{"compound": "YMg4Pt", "space_group": "Pmma", "method": "DFT-r2SCAN", "electrons per atom (filled shells, Y 4d)": 2.5, "band centre from the Fermi level (filled shells, Y 4d) [eV]": -1.47, "electrons per atom (filled shells, Pt 5d)": 9.4, "band centre from the Fermi level (filled shells, Pt 5d) [eV]": -3.59}
{"compound": "Ba6Co5O15", "space_group": "P1", "method": "r²SCAN+U shifted to the HSE06 gap", "refractive index at 589 nm (at 37° from a)": 2.29, "refractive index at 589 nm (at 45° from b)": 2.29, "refractive index at 589 nm (at 51° from b)": 2.61}